DFT results

Within rev-vdW-DF2, substitutional B at the Ta site 4.0 Å below the Al-terminated Al3Ta(110) surface (off-site relaxation of B) is found to have a vertical position of B above the clean surface's outermost atoms of -2.73 angstrom, an off-site displacement of B of 1.56 angstrom, a shortest B–Al distance of 2.16 angstrom, a shortest B–Ta distance of 2.29 angstrom, an AIM atomic charge q_B of -2.32 e and a maximum relaxation distance of any host atom of 0.32 angstrom.

Within rev-vdW-DF2, the B_Ni defect at a site 5.2 Å under the (100) surface of ferromagnetically ordered Ni is found to have a vertical position of B above the clean surface's outermost atoms of -5.22 angstrom, an off-site displacement of B of 0.40 angstrom, a shortest B–Ni distance of 2.16 angstrom, an AIM atomic charge q_B of -0.10 e, a change in the slab's magnetic moment of -2.1 μB and a maximum relaxation distance of any host atom of 0.13 angstrom.

one B-for-Si substitution 2.5 Å deep in tetragonal MoSi2(112) with Si termination was studied in rev-vdW-DF2, where its vertical position of B above the clean surface's outermost atoms equals -2.71 angstrom, its off-site displacement of B equals 0.45 angstrom, its shortest B–Si distance equals 2.17 angstrom, its shortest B–Mo distance equals 2.31 angstrom, its AIM atomic charge q_B equals -0.71 e and its maximum relaxation distance of any host atom equals 0.60 angstrom.

Within rev-vdW-DF2, one B atom filling a single Si vacancy 3.3 Å beneath the Ni/Si-terminated (010) facet of NiSi (lattice parameters b < a < c) is found to have a vertical position of B above the clean surface's outermost atoms of -3.37 angstrom, an off-site displacement of B of 0.13 angstrom, a shortest B–Ni distance of 2.08 angstrom, an AIM atomic charge q_B of -0.10 e and a maximum relaxation distance of any host atom of 0.37 angstrom.

B in place of one Si atom 0.3 Å below the Si-terminated C49-TiSi2(021) surface (axes a < c < b, B relaxes off the site) was studied in rev-vdW-DF2 (remark: the real surface would probably be partly covered by its own adatoms), where its vertical position of B above the clean surface's outermost atoms equals -1.12 angstrom, its off-site displacement of B equals 0.89 angstrom, its shortest B–Si distance equals 2.08 angstrom, its shortest B–Ti distance equals 2.38 angstrom, its AIM atomic charge q_B equals -1.15 e and its maximum relaxation distance of any host atom equals 0.10 angstrom.

Within rev-vdW-DF2, B(ads) on the Al (111) facet (B at its most stable site, 2.0 atoms/nm²) (remark: a whole plane shifted sideways, so it may depend on the slab's size) is found to have a vertical position of B above the clean surface's outermost atoms of -0.02 angstrom, a shortest B–Al distance of 2.06 angstrom and an AIM atomic charge q_B of -2.91 e.

Within rev-vdW-DF2, atomic B on the ferromagnetic Co(0001) surface (2.1 B atoms/nm², most stable site) is found to have a vertical position of B above the clean surface's outermost atoms of 1.16 angstrom, a shortest B–Co distance of 1.88 angstrom, an AIM atomic charge q_B of -0.01 e and a change in the slab's magnetic moment of -1.5 μB.

the θ-CuAl2(001) slab with one B atom substituted at the Cu site 3.5 Å below its Al-terminated surface was studied in rev-vdW-DF2, where its vertical position of B above the clean surface's outermost atoms equals -3.65 angstrom, its off-site displacement of B equals 0.18 angstrom, its shortest B–Cu distance equals 2.16 angstrom, its shortest B–Al distance equals 2.51 angstrom, its AIM atomic charge q_B equals -1.72 e and its maximum relaxation distance of any host atom equals 0.42 angstrom.